Calculated properties

PBE+D3(BJ) run on ordered WS1.5Se0.5 (P3m1), [11-20] axis strained uniaxially by +3% finished: mean transverse strain = -0.520 %
DFT-PBE run on Cd3SeTe2 (P3m1), [1-100] axis strained uniaxially by +1% finished: mean transverse strain = -0.327 %
PBE+D3(BJ) run on palladium thiophosphate (P-3m1), [1-100] axis strained uniaxially by +3% finished: mean transverse strain = -0.750 %
DFT-PBE run on MoNiP2 (P6_3/mmc), [0001] axis strained uniaxially by +2.4% finished: mean transverse strain = -0.776 %
PBE+D3(BJ) run on AuSbS2 (P4mm), [110] axis strained uniaxially by -1.2% finished: mean transverse strain = 0.407 %
DFT-PBEsol run on niobium dioxide (I4_1/amd), [001] axis strained uniaxially by +1.5% finished: mean transverse strain = -0.087 %
DFT-PBEsol run on IGZO (R3m), [0001] axis strained uniaxially by -4.5% finished: mean transverse strain = 1.621 %
PBE+D3(BJ) run on ordered Hf0.2Ti0.8Se2 (P-3m1), [1-100] axis strained uniaxially by +1.5% finished: mean transverse strain = -0.294 %
DFT-PBEsol run on AlNb3C2 (P6_3/mmc), [0001] axis strained uniaxially by -0.5% finished: mean transverse strain = 0.136 %
DFT-PBEsol run on ordered Ga0.5Al0.5P (P3m1), [1-100] axis strained uniaxially by +2% finished: mean transverse strain = -0.470 %
DFT-PBE run on ZnAl2Se4 (I-4), -3% uniaxial strain along [001] finished: mean transverse strain = 1.115 %
DFT-PBEsol run on tungsten digermanide (I4/mmm), [001] axis strained uniaxially by -1.5% finished: mean transverse strain = 0.305 %
DFT-PBE run on hcp rhenium, [1-100] axis strained uniaxially by -0.8% finished: mean transverse strain = 0.234 %
DFT-PBEsol run on AlGaO3 (R3c), [0001] axis strained uniaxially by -1.5% finished: mean transverse strain = 0.318 %
DFT-PBE run on NiAs-type MoN (P63/mmc), -2.4% uniaxial strain along [0001] finished: mean transverse strain = 0.703 %
DFT-PBEsol run on LuYO3 (R3c), [11-20] axis strained uniaxially by -0.75% finished: mean transverse strain = 0.269 %